{"compound": "chalcopyrite copper gallium ditelluride", "space_group": "I-42d", "system": "+0.75% uniaxial strain parallel to [001]", "method": "HSE", "calculated smallest direct gap [eV]": 1.322, "strain energy [meV per atom]": 0.236, "uniaxial tensile stress (negative in compression) [GPa]": 0.362, "measured": "unstrained CuGaTe2 (chalcopyrite, I-42d): band gap = 1.2 eV (300 K)"}
{"compound": "Mo2RhCo", "space_group": "Pmmm", "system": "+3.6% uniaxial strain parallel to [001]", "method": "BLYP", "density of states within about 0.2 eV of the Fermi energy [states/eV per atom]": 0.718, "avg. Fermi velocity vF [10⁵ m/s]": 4.080}
{"compound": "Ti3Pt3Sn2Si", "space_group": "P3m1", "method": "PET-OMat-S (machine-learned potential)", "frequency of the lowest Γ-point optical mode (negative values denote imaginary frequencies) [cm^-1]": 63.71, "lattice thermal conductivity at 300 K, averaged over x, y and z [W/(m K)]": 12.06, "phonon thermal conductivity perpendicular to the c-axis at 300 K [W/(m K)]": 12.53, "c-axis component of the lattice thermal conductivity tensor at 300 K [W/(m K)]": 11.14, "Tr(κL)/3 at 300 K with zero isotopic mass variance [W/(m K)]": 12.27}
{"compound": "IrB2", "space_group": "Pmmn", "method": "GGA-PBEsol", "bulk modulus K [GPa]": 294}
{"compound": "V6PtMg", "space_group": "Pm-3", "method": "MACE-MPA-0 (machine-learned potential)", "remark": "without LO-TO splitting", "top zone-centre optical mode [cm^-1]": 332}
{"compound": "BaSi4O9", "space_group": "C2", "method": "MACE-MPA-0 (machine-learned potential)", "E_f [eV per atom]": -2.95}
{"compound": "MgLaGe2", "space_group": "P4/mmm", "method": "GGA-PBEsol", "elastic stiffness coefficient c13 [GPa]": 46.23, "elastic stiffness coefficient c33 [GPa]": 130.3, "elastic stiffness coefficient c44 [GPa]": 43.36, "νH": 0.250, "polycrystalline longitudinal sound velocity [km/s]": 4.503, "transverse sound velocity vt of the polycrystalline aggregate [km/s]": 2.599}
{"compound": "BaSnZnSb2", "space_group": "Cmc21", "method": "BEEF-vdW", "average volume per atom [Å³ per atom]": 32.9}
{"compound": "Be3CdZn3Se7", "space_group": "R3m", "method": "PET-OMAD-S (machine-learned potential)", "E_f [eV per atom]": -0.66}
{"compound": "strontium orthogermanate", "space_group": "Ama2", "system": "under biaxial strain of -2% in the (010) plane", "method": "SevenNet-l3i5 (machine-learned potential)", "average volume per atom [Å³ per atom]": 15.9}
{"compound": "Cu7Ga", "space_group": "Fm-3m", "method": "GGA-PBEsol", "remark": "without LO-TO splitting", "top zone-centre optical mode [cm^-1]": 255}
{"compound": "Hg2Zn3S2Se3", "space_group": "R3m", "method": "HSE", "remark": "doubtful: it includes the strain energy of another functional's geometry", "E_f [eV per atom]": -0.61}
{"compound": "HfZr2SiC4", "space_group": "P3m1", "system": "(11-20)-plane biaxial strain: +1.5%, cell clamped out of plane", "method": "r²SCAN", "remark": "doubtful", "mean electronic dielectric constant ε∞": 12.32, "n_avg (long-wavelength limit, mean over directions)": 3.510}
{"compound": "Ni2PbO4", "space_group": "Fd-3m", "method": "SevenNet-l3i5 (machine-learned potential)", "bulk modulus K [GPa]": 142}
{"compound": "Sc4PAs3", "space_group": "Cmmm", "system": "+1.5% uniaxial strain along [010]", "method": "r²SCAN", "remark": "without LO-TO splitting", "top zone-centre optical mode [cm^-1]": 296}
{"compound": "YLuNbAsO8", "space_group": "I-4m2", "method": "GGA-PBEsol", "harmonic average of the effective mass of holes over crystal directions [m_e]": 6.324, "Voigt–Reuss–Hill shear modulus [GPa]": 49.47, "aggregate Young's modulus Y (VRH) [GPa]": 132.5, "elastic stiffness coefficient c11 [GPa]": 235.5, "elastic stiffness coefficient c12 [GPa]": 55.70}
{"compound": "Hg2Be3S5", "space_group": "R3m", "method": "r²SCAN", "E_f [eV per atom]": -0.69}
{"compound": "Cu5NiSn2", "space_group": "I4/mmm", "method": "MS2", "remark": "doubtful: it includes the strain energy of another functional's geometry", "enthalpy of mixing ΔH_mix from the Pm-3m end members Ni3Sn and Cu3Sn [meV per atom]": -3.031}
{"compound": "Sr2CdPAs", "space_group": "P21/m", "method": "HSE", "mean nearest-neighbour (NN) distance of cadmium for a coordination number of 3 [Å]": 2.694}
{"compound": "AgCd2BO4", "space_group": "I-42m", "method": "GGA-PBEsol", "remark": "without LO-TO splitting", "top zone-centre optical mode [cm^-1]": 834}
{"compound": "HfAgGa", "space_group": "P-6m2", "method": "DFT-LDA", "E_f [eV per atom]": -0.32}
{"compound": "Sr2IrGe", "space_group": "R3m", "method": "OFR2", "density of states within about 0.2 eV of the Fermi energy [states/eV per atom]": 0.858, "avg. Fermi velocity vF [10⁵ m/s]": 3.684}
{"compound": "WNbRuNi", "space_group": "Pmmm", "method": "r²SCAN", "electron-phonon resistivity at 300 K [μΩ·cm]": 13.9}
{"compound": "Mg2GaPN4", "space_group": "Pmn2_1", "system": "under biaxial strain of +0.8% in the (001) plane", "method": "r²SCAN+D3(BJ)", "frequency of the lowest Γ-point optical mode (negative values denote imaginary frequencies) [cm^-1]": 155.2, "mean electronic dielectric constant ε∞": 4.363, "n_avg (long-wavelength limit, mean over directions)": 2.089}